Within LAK ΔSCF on r2SCAN geometries, a Ga atom (with a share of the trapped electrons; neighbours O at 1.87, 1.91, 2.09 and 2.10 Å; nearest metal Zn at 2.50 Å; 1.81 Å from the defect) at an O vacancy (charge 0; the missing O was bonded to 1 Ga and 3 Zn; nearest metals Zn at 1.7 Å, Ga at 1.8 Å, Zn at 2.2 Å, Zn at 3.3 Å and Zn at 3.5 Å) in amorphous InGaZnO4 of low density (5.53 g/cm³) (remark: not checked against measurements; a learned potential made the glass) is found to have a core-level Ga 2p binding-energy shift (relative to its element's mean in the defect-free film) of -0.71 eV.
A Ga atom (neighbours O at 1.80, 1.83, 1.87 and 1.91 Å; nearest metal In at 2.93 Å) in amorphous In-Ga-Zn oxide (In:Ga:Zn = 4:2:3) (defect-free, quenched sample 6) was studied in LAK ΔSCF on r2SCAN geometries (remark: not checked against measurements; a learned potential made the glass), where its core-level Ga 2p binding-energy shift (relative to its element's mean in the defect-free film) equals 0.11 eV.
Within HSE06 ΔSCF on r2SCAN geometries, a Ga atom (neighbours O at 1.77, 1.82 and 1.83 Å; H at 1.67 Å; nearest metal Zn at 2.86 Å; 1.67 Å from the defect) at an O vacancy holding one H (charge -1; as H on metal; the missing O was bonded to 1 In, 1 Ga and 2 Zn; nearest metals Zn at 1.9 Å, Ga at 1.9 Å, In at 2.2 Å, Zn at 2.3 Å and Zn at 3.4 Å) in non-crystalline In–Ga–Zn oxide with [In]:[Ga]:[Zn] = 5:1:6 (remark: not checked against measurements; a learned potential made the glass; it may ionize in a larger cell; metals trap two of the electrons, and in HSE06 such forms are almost never as stable as charge +1; without the cell's charged background, about 0.2 eV higher per unit of positive charge) is found to have a core-level Ga 2p binding-energy shift (relative to its element's mean in the defect-free film) of -0.13 eV.
Within HSE06 ΔSCF on r2SCAN geometries, a vacancy of P in zinc-blende GaP in F-43m (charge +1, atom: Ga with 3 P at 2.31 Å, 2.7 Å from the defect) (remark: such values missed their lab check, which had only other elements) is found to have a core-level Ga 2p binding-energy shift (relative to the perfect crystal) of 0.78 eV.
Within LAK ΔSCF on r2SCAN geometries, a Ga atom (with a share of the trapped electrons; neighbours O at 1.85, 1.94 and 2.01 Å; nearest metal Ga at 2.64 Å; 1.59 Å from the defect) at an O vacancy (charge 0; the missing O was bonded to 1 In and 2 Ga; nearest metals Ga at 1.6 Å, Ga at 1.6 Å, In at 2.1 Å, Zn at 3.2 Å and In at 3.2 Å) in non-crystalline In–Ga–Zn oxide with [In]:[Ga]:[Zn] = 2:1:1 (remark: not checked against measurements; a learned potential made the glass) is found to have a core-level Ga 2p binding-energy shift (relative to its element's mean in the defect-free film) of -0.21 eV.
Within HSE06 ΔSCF on r2SCAN geometries, C on O's site next to interstitial Ga in beta-Ga2O3 in C2/m (charge +3, on the Ga site with 4 O at 1.84 to 1.87 Å and the O site with 3 Ga at 1.84 to 1.94 Å, atom: Ga with 3 O at 1.80 to 2.00 Å and 1 C at 1.91 Å, part of the defect) (remark: such values missed their lab check, which had only other elements) is found to have a core-level Ga 2p binding-energy shift (relative to the mean over Ga's sites in the perfect crystal) of 1.02 eV.
A Ga atom (with a share of the trapped electrons; neighbours O at 1.90, 1.92 and 1.95 Å; nearest metal Ga at 2.40 Å; 1.79 Å from the defect) at an O vacancy holding one H (charge -1; as H on metal; the missing O was bonded to 3 Ga; nearest metals Ga at 1.6 Å, Ga at 1.8 Å, Ga at 2.1 Å, Ga at 3.4 Å and Ga at 3.6 Å) in non-crystalline In–Ga–Zn oxide with [In]:[Ga]:[Zn] = 1:3:2 was studied in HSE06 ΔSCF on r2SCAN geometries (remark: not checked against measurements; a learned potential made the glass; metals trap two of the electrons, and in HSE06 such forms are almost never as stable as charge +1; without the cell's charged background, about 0.2 eV higher per unit of positive charge), where its core-level Ga 2p binding-energy shift (relative to its element's mean in the defect-free film) equals -0.63 eV.
Within HSE06 ΔSCF on r2SCAN geometries, a Ga atom (neighbours O at 1.83, 1.86, 1.86 and 1.86 Å; nearest metal Zn at 2.87 Å; 2.44 Å from the defect) at interstitial H (charge +1; as a hydroxyl; nearest metals Ga at 2.4 Å, In at 2.5 Å, Zn at 2.8 Å, Ga at 2.9 Å and In at 3.4 Å) in non-crystalline In–Ga–Zn oxide with [In]:[Ga]:[Zn] = 2:2:1 (remark: not checked against measurements; a learned potential made the glass; without the cell's charged background, about 0.2 eV higher per unit of positive charge) is found to have a core-level Ga 2p binding-energy shift (relative to its element's mean in the defect-free film) of 0.76 eV.
Within HSE06 ΔSCF on r2SCAN geometries, a random atom in a-GaZnO (Ga:Zn = 1:1) (free of defects) (remark: not checked against measurements; a learned potential made the glass) is found to have a core-level Ga 2p binding-energy shift (relative to its element's mean in the defect-free film, mean over 4 sites) of -0.04 eV, a core-level Ga 2p binding-energy shift (relative to its element's mean in the defect-free film, lowest of 4 sites) of -0.40 eV, a core-level Ga 2p binding-energy shift (relative to its element's mean in the defect-free film, highest of 4 sites) of 0.33 eV, a scatter (1σ) of the core-level Ga 2p binding-energy shift (over 4 sites) of 0.30 eV, a core-level O 1s binding-energy shift (relative to its element's mean in the defect-free film, mean over 16 sites) of -0.15 eV and a core-level O 1s binding-energy shift (relative to its element's mean in the defect-free film, lowest of 16 sites) of -0.57 eV.
Within HSE06 ΔSCF on r2SCAN geometries, the point defect Ge_As in GaAs (charge -1, atom: Ga with 1 Ge at 2.40 Å and 3 As at 2.47 Å, 2.4 Å from the defect) (remark: such values missed their lab check, which had only other elements; one k-point can split like atoms by about 0.3 eV) is found to have a core-level Ga 2p binding-energy shift (relative to the perfect crystal) of -0.61 eV.
Within r2SCAN ΔSCF, a Ga atom (neighbours O at 1.85, 1.86, 1.88 and 1.90 Å; nearest metal Ga at 2.77 Å; 3.15 Å from the defect) at an O vacancy (charge +2; the missing O was bonded to 3 Ga; nearest metals Ga at 2.1 Å, Ga at 2.6 Å, Ga at 2.7 Å, Ga at 3.1 Å and Ga at 3.4 Å) in a-InGaO (In:Ga = 1:5) (remark: not checked against measurements; a learned potential made the glass; includes a lasting rearrangement of the glass; without the cell's charged background, about 0.2 eV higher per unit of positive charge) is found to have a core-level Ga 2p binding-energy shift (relative to its element's mean in the defect-free film) of 0.56 eV.
Within r2SCAN ΔSCF, a Ga atom (neighbours O at 1.80, 1.85 and 1.87 Å; H at 1.61 Å; nearest metal In at 3.02 Å; 1.61 Å from the defect) at an O vacancy holding two H (charge 0; as two H on metals; the missing O was bonded to 1 In and 2 Ga; nearest metals Ga at 1.8 Å, In at 2.2 Å, Ga at 2.5 Å, Ga at 2.9 Å and Ga at 3.5 Å) in a-InGaO (In:Ga = 3:1) (remark: not checked against measurements; a learned potential made the glass) is found to have a core-level Ga 2p binding-energy shift (relative to its element's mean in the defect-free film) of 0.03 eV.
Within PBEsol ΔSCF on HSE06 geometries, a Ga atom (bonded to 4 O at 1.82 to 1.86 Å; 6.9 Å into the amorphous In3GaZn2O8 from the interface) in a stack of amorphous HfO2 on amorphous In3GaZn2O8 (remark: atoms' shifts narrowly missed their lab check; one small model of the interface) is found to have a core-level Ga 2p binding-energy shift (relative to the mean line inside the amorphous In3GaZn2O8) of -0.15 eV, an initial-state part of the Ga 2p shift (relative to the mean line inside the amorphous In3GaZn2O8) of -0.12 eV and a final-state (screening) part of the Ga 2p shift (relative to the mean line inside the amorphous In3GaZn2O8) of -0.03 eV.
F on N's site next to a vacancy of Ga in wurtzite GaN in P63mc (charge -1, atom: Ga with 3 N at 1.89 to 1.91 Å and 1 F at 2.06 Å, 2.1 Å from the defect) was studied in HSE06 ΔSCF on r2SCAN geometries (remark: such values missed their lab check, which had only other elements), where its core-level Ga 2p binding-energy shift (relative to the perfect crystal) equals 0.65 eV.
A Ga atom (neighbours O at 1.88, 1.88, 1.90 and 2.28 Å; H at 1.61 Å; nearest metal Ga at 2.97 Å; 1.61 Å from the defect) at an O vacancy holding one H (charge +1; as H on metal; the missing O was bonded to 3 Ga; nearest metals Ga at 1.8 Å, Ga at 2.2 Å, Ga at 2.4 Å, Ga at 3.3 Å and Ga at 3.5 Å) in amorphous Ga-Zn oxide (Ga:Zn = 5:1) was studied in HSE06 ΔSCF on r2SCAN geometries (remark: not checked against measurements; a learned potential made the glass; without the cell's charged background, about 0.2 eV higher per unit of positive charge), where its core-level Ga 2p binding-energy shift (relative to its element's mean in the defect-free film) equals 0.29 eV.
A Ga atom (bonded to 3 N at 2.02 to 2.04 Å and 1 Al at 2.61 Å; 1.5 Å from the defect's centre; 0.7 Å into the Al0.25Ga0.75N from the interface at the Ga face (0001) of Al0.25Ga0.75N) at an O vacancy (charge 0; 0.8 Å into the amorphous Al2O3 from the interface at the Ga face (0001) of Al0.25Ga0.75N) in a stack of Al2O3/Al0.25Ga0.75N(0001) was studied in HSE06 ΔSCF (remark: atoms' shifts narrowly missed their lab check; one small model of the interface; the glass has partly ordered), where its core-level Ga 2p binding-energy shift (relative to the mean line inside the Al0.25Ga0.75N without the defect) equals -0.55 eV.